Simulation summary

* electron-impact ion-pair formation from gas-phase ZnH(NH2) giving Zn(NH2)⁺ and H⁻: ωB97M-V//ωB97X-D3(BJ) (remark: not checked against measurements) thermochemical threshold at 0 K 10.72 eV
* hydroxylated wurtzite ZnO(0001), with 5.6 bridging OH per nm², reaction O-ZnEt* + OH → O-Zn(OH)* + Et (ligand's substitution by a radical; following O-H* + ZnEt2 → O-ZnEt* + C2H6; the grafted Zn is bonded to one O and one OH of the surface), 1.08 nm² cell: rev-vdW-DF2//r2SCAN+rVV10 (remark: not checked against measurements; the polar slab has an unscreened field) energy of reaction between isolated reactants and isolated products -1.62 eV